Calculated properties

At the r2SCAN+rVV10 level, layered hexagonal (held flat) GaN with Cr on 4.17% of the cation sites (stress-free, one quasi-random Ga46Cr2N48 cell) (remark: the same calculation in HSE06 missed its lab check) shows a calculated band gap (counting any defect levels) of 1.1 eV.
At the HSE06 on r2SCAN+rVV10 geometries level, wurtzite GaN alloyed with Mg and Sn at 8.33% and 8.33% of the cation sites, respectively (σ = 0, Ga40Mg4Sn4N48 SQS (one configuration), homogeneous P reversal, wurtzite → h-BN-like → inverted wurtzite) shows a calculated band gap (at the transition state) of 2.2 eV.
At the HSE06 on r2SCAN+rVV10 geometries level, polar orthorhombic (Pca21) Hf0.5Zr0.5O2 with Se on 3.12% of the anion sites (stress-free, one quasi-random Hf16Zr16O62Se2 cell, uniform polarization reversal with the polar and spacer layers swapping roles) shows a calculated band gap (at the transition state) of 3.4 eV.
At the HSE06 on r2SCAN+rVV10 geometries level, vacancy-compensated Ba-doped Pca2₁ Hf0.5Zr0.5O2, Ba on 3.12% of cation sites and vacancies on 1.56% of O sites (film orientation (111), biaxial strain 0%, one Zr16Hf15BaO63 SQS, switching path: uniform, polar ↔ spacer layer swap) shows a calculated band gap (at the transition state) of 5.5 eV.
According to r2SCAN, lithium and silicon co-doped zinc blende AlN, 12.5 at.% Li and 25 at.% Si on the cation sublattice (stress-free, Al30Si12Li6N48 SQS supercell, one configuration) (remark: the same calculation in HSE06 missed its lab check) has a calculated band gap (counting any defect levels) of 1.6 eV.
At the LDA level, a (111)-stacked superlattice of perovskite-structured BaTiO3 and CaTiO3 (1 and 1 cation planes in turn, stress-free, space group R3) (remark: not checked against measurements) shows a calculated band gap of 2.6 eV.
According to HSE06 on r2SCAN+rVV10 geometries, polar orthorhombic (Pca21) HfO2 with Sc on 3.12% of the cation sites and H on 1.56% of the anion sites (stress-free, one quasi-random Hf31ScO63H cell) (remark: not checked against measurements) has a calculated band gap (counting any defect levels) of 6.0 eV.
According to HSE06 on r2SCAN+rVV10 geometries, a bilayer of GaSe-type GaInS2 (S-In-Ga-S from the bottom) on SnS2 in AbC BaaB stacking (stacking notation starts at the bottom, capitals mark anions, common in-plane lattice imposed on the layers) (remark: not checked against measurements) has a calculated band gap of 2.0 eV.
At the HSE06 on r2SCAN+rVV10 geometries level, vacancy-compensated Li-doped Pca2₁ HfO2, Li on 6.25% of cation sites and vacancies on 4.69% of O sites (zero external stress, single Hf30Li2O61 SQS cell, lowest-lying free (unconstrained) switching path found, 32-f.u. cell) shows a calculated band gap (at the transition state) of 5.9 eV.
At the HSE06 on r2SCAN+rVV10 geometries level, antipolar orthorhombic (Pbca) Hf0.5Zr0.5O2 with Al on 12.5% of the cation sites and compensating vacancies on 3.12% of the O sites (clamped to the polar phase's (111) plane at +2% biaxial strain, in its own lowest orientation, one quasi-random Hf14Zr14Al4O62 cell) (remark: not checked against measurements) shows a calculated band gap (counting any defect levels) of 5.4 eV.
At the rev-vdW-DF2 with spin-orbit coupling level, a parallel bilayer of CdCl2 on SnSe2 in AbC AbC stacking (sites lettered from the bottom, anions in capitals, strained to a common lattice) (remark: not checked against measurements) shows a calculated band gap of 0.7 eV.
According to HSE06 on r2SCAN+rVV10 geometries, a 6-layer stack of BN in Ab Bc Ca Ab Ca Ab stacking (sites lettered from the bottom, anions in capitals) (remark: not checked against measurements) has a calculated band gap of 5.4 eV.
According to r2SCAN, HfO2 in the tetragonal P42/nmc phase with 6.25% strontium and 12.5% tantalum substitution on the cation sublattice (stress-free, Hf26Ta4Sr2O64 SQS supercell, one configuration) (remark: not checked against measurements; the tetragonal cell is distorted, and is tetragonal only on average) has a calculated band gap (counting any defect levels) of 3.9 eV.
According to r2SCAN+rVV10, layered hexagonal (held flat) AlN with Mg on 25% of the cation sites and Hf on 25% of the cation sites, with the dopants filling whole columns along c (stress-free, Al24Mg12Hf12N48 cell) (remark: the same calculation in HSE06 missed its lab check) has a calculated band gap (counting any defect levels) of 2.3 eV.
According to HSE06 on r2SCAN+rVV10 geometries, t-HfO2 (space group P42/nmc) co-doped with 6.25% Al and 6.25% Gd on cation sites plus 3.12% compensating V_O per O site (stress-free, Hf28Al2Gd2O62 SQS supercell, one configuration) (remark: not checked against measurements; the tetragonal cell is distorted, and is tetragonal only on average; 4f levels left out) has a calculated band gap (counting any defect levels) of 5.9 eV.
At the HSE06 on r2SCAN+rVV10 geometries level, wurtzite AlN alloyed with Be and Zr at 4.17% and 4.17% of the cation sites, respectively (stress-free, Al44Be2Zr2N48 SQS supercell, one configuration) (remark: this method missed its lab check) shows a calculated band gap (counting any defect levels) of 5.0 eV.
At the r2SCAN+rVV10 level, 12.5 cat.% La-doped monoclinic (P21/c) HfO2 with charge-compensating vacancies on 3.12% of the oxygen sites and the dopants filling consecutive cation planes perpendicular to the c axis of the polar phase (Hf28La4O62 cell at its equilibrium lattice parameters) (remark: not checked against measurements) shows a calculated band gap (counting any defect levels) of 4.5 eV.
According to HSE06 on r2SCAN+rVV10 geometries, monoclinic HfO2, space group P21/c, doped with neodymium (6.25% of cation sites) and containing 1.56% compensating oxygen vacancies (epitaxially strained to the (001) plane of the polar phase at 0% biaxial strain, in its own lowest-energy orientation, single Hf30Nd2O63 SQS) (remark: not checked against measurements; 4f levels left out) has a calculated band gap (counting any defect levels) of 5.1 eV.
At the HSE06 on r2SCAN+rVV10 geometries level, rutile TiO2 with 2 Y for Ti and 1 Mo for Ti in 16 formula units (lowest arrangement found, stress-free, space group P1) (remark: not checked against measurements; the rutile cell is partly reconstructed; the rutile cell can't hold a distortion that may lower it) shows a calculated band gap of 3.1 eV.
At the HSE06 on r2SCAN+rVV10 geometries level, monoclinic HfO2, space group P21/c, anion-doped with nitrogen (3.12% of anion sites) and containing 1.56% compensating oxygen vacancies (in its most stable orientation for a coherent match to the (001) plane of the polar polymorph under 0% biaxial strain, Hf32O61N2 supercell) (remark: not checked against measurements) shows a calculated band gap (counting any defect levels) of 5.0 eV.
At the PBEsol level, Sr4Ti3O10 in the Ruddlesden-Popper structure ((001) film clamped to the lattice of LaNiO3, space group Cmce) (remark: not checked against measurements; the Ruddlesden-Popper cell can't hold tilts that may lower it) shows a calculated band gap of 2.1 eV.
At the HSE06 on r2SCAN+rVV10 geometries level, zinc blende AlN with Mg on 16.7% of the cation sites and Sn on 16.7% of the cation sites (stress-free, one quasi-random Al32Mg8Sn8N48 cell) (remark: this method missed its lab check) shows a calculated band gap (counting any defect levels) of 3.0 eV.
According to r2SCAN, antipolar orthorhombic ZrO2 (Pbca) with 6.25% of the cations replaced by Sc and 3.12% of the anions by Cl (stress-free, Zr30Sc2O62Cl2 SQS supercell, one configuration) (remark: not checked against measurements) has a calculated band gap (counting any defect levels) of 4.2 eV.
According to HSE06 on r2SCAN+rVV10 geometries, TiO2 in the rutile structure with Sc on 2 of the Ti sites and 1 O site left vacant in 24 formula units (most favorable arrangement found, P1 symmetry, no external stress) (remark: not checked against measurements) has a calculated band gap of 3.6 eV.
According to rev-vdW-DF2, an AbC BcA-stacked parallel GeI2 bilayer (stacking listed bottom to top, anions in uppercase) (remark: not checked against measurements) has a calculated band gap of 2.0 eV.
At the HSE06 on r2SCAN+rVV10 geometries level, wurtzite Zn0.67Mg0.33O doped with Al (12.5% of cation sites), charge-compensated by cation vacancies (6.25% of cation sites) (stress-free, Zn23Mg16Al6O48 SQS supercell, one configuration) (remark: this method missed its lab check) shows a calculated band gap (counting any defect levels) of 3.2 eV.